compound	symmetry	case	measured	method	remark	calculated bandgap [eV]
MnTlSn	I4mm	-	-	HSE	doubtful: it relaxed to a cell whose proportions differ from the given one's by over 8%	0.00
SnCl3	C2/m, monoclinic	at 2 GPa	-	HSE06+D3	doubtful: the cells may differ in a second way, such as a distortion that only some of them made, so their differences needn't come from the stated change	3.75
VOCl2Br	C2/m, monoclinic	-	-	r2SCAN+D3(BJ)	-	1.25
W4SiC2P	P-6m2, hexagonal	on the lattice of Nb4SiC2P	-	BEEF-vdW	-	0.00
3R-tantalum disulfide	-	+2% biaxial strain in the (0001) plane, other dimensions held	-	optB88-vdW	-	0.00
MgBeZn2Te4	R3m	-1.6% biaxial strain in the (10-10) plane	-	HSE	-	2.61
Zn3Se2Te	P3m1, trigonal	-	-	GGA-PBEsol	-	0.52
Hf2SiGe3N8	C2/m, monoclinic	-	-	HSE12s+SOC	-	1.48
Zn5S3SeTe	R3m, rhombohedral	-1.5% biaxial strain in the (10-10) plane	-	GGA-PBEsol	-	0.20
B4 magnesium selenide	-	-	MgSe (zinc blende, F-43m): band gap = 4.05 eV (300 K)	HSE	-	3.61
MgTiSe3	R-3, rhombohedral	on the lattice of MgSiSe3	-	DFT-LDA	-	0.24
NaGeCl3	R3c, rhombohedral	+1.5% biaxial strain in the (0001) plane	-	r2SCAN+D3(BJ)-ATM	-	4.08
BeCd3STe3	R3m	-	-	PBEsol+U	-	0.35
KNaCdO2	C2/m, monoclinic	on the lattice of RbNaCdO2	-	rev-vdW-DF2	-	0.98
La2Ag2SbP	P-6m2	-	-	revTPSS	-	0.00
LaRu2Si2N	I4/mmm, tetragonal	-3% uniaxial strain along [110]	-	r2SCAN+SOC	-	0.00
Na3AgAu2C6	C2/m, monoclinic	-	-	DSH+SOC	-	2.63
AcGaF6	R-3m, rhombohedral	at 4 GPa	-	r2SCAN50	-	13.01
WGeSi	P4/mmm, tetragonal	-	-	GGA-PBEsol	-	0.00
Ge4SSeTe2	R3m, rhombohedral	-1.5% biaxial strain in the (0001) plane, other dimensions held	-	rev-vdW-DF2	-	0.35
Ag2CuGeS4	I-4, tetragonal	-	-	r2SCAN+SOC	-	0.00
HfNbRuZn	I4/mmm, tetragonal	+2.25% shear strain between [001] and [110]	-	HISS	-	0.00
LiSO3F	C2/m	+1.5% biaxial strain in the (001) plane	-	HSE06+D3(BJ)	-	8.13
lanthanum nitride	P6_3/mmc, hexagonal	-	-	LAK	-	0.77
ZnHfN2	I-42d, tetragonal	+1.6% biaxial strain in the (001) plane	-	QSGW	-	3.82
Al5As4Sb	Imm2, orthorhombic	on the lattice of Ga5As4Sb	-	HSE	-	1.56
YPtAuAg	I-4m2	-0.5% uniaxial strain along [001]	-	HSE	-	0.00
MgCdS2	R3m, rhombohedral	-0.5% uniaxial strain along [0001]	-	GW (G0W0 from HSE06)	-	3.56
nickel pyroarsenate	C2/m, monoclinic	at 15 GPa	-	PBEsol+SOC	-	0.69
MgCd3Se4	P-43m, cubic	-	-	HSE	-	2.04
Al8PAs3Sb4	R3m, rhombohedral	-	-	DFT-LDA	-	0.34
Sr2Cu	I4/mcm, tetragonal	-	-	HISS	-	0.00